Calculated properties

DFT (r2SCAN) run on t-phase Hf0.75Zr0.25O2 (P42/nmc) with 3.12% Mg (cation-site basis) and 1.56% compensating O vacancies (O-site basis), 0 GPa, Hf23Zr8MgO63 quasirandom supercell, single configuration (remark: the same calculation in r2SCAN+rVV10 missed its lab check) finished: relative energy with respect to the ferroelectric Pca2_1 phase = 50.3 meV per formula unit
DFT (r2SCAN) run on centrosymmetric orthorhombic (Pbcn) HfO2 with Al dopants on 6.25% and V dopants on 6.25% of the metal sites, 0 GPa, Hf28Al2V2O64 quasirandom supercell, single configuration (remark: not checked against measurements) finished: relative energy with respect to the ferroelectric Pca2_1 phase = -25.9 meV per formula unit
DFT-LDA run on Y:Hf0.25Zr0.75O2 in the antipolar Pbca phase, 6.25 cation% Y, with compensating V_O on 1.56% of O sites, 0 GPa, Zr23Hf7Y2O63 quasirandom supercell, single configuration (remark: not checked against measurements) finished: relative energy with respect to the ferroelectric Pca2_1 phase = -10.3 meV per formula unit
HSE06 on r2SCAN+rVV10 geometries run on Ho:Hf0.5Zr0.5O2 in the antipolar Pbca phase, 18.8 cation% Ho, with compensating V_O on 4.69% of O sites, 0 GPa, Hf13Zr13Ho6O61 quasirandom supercell, single configuration (remark: not checked against measurements; the polar phase is strongly distorted; a more distorted form of the stress-free polar phase is lower; the antipolar phase is strongly distorted; a more distorted form of the stress-free antipolar phase is lower) finished: relative energy with respect to the ferroelectric Pca2_1 phase = -19.3 meV per formula unit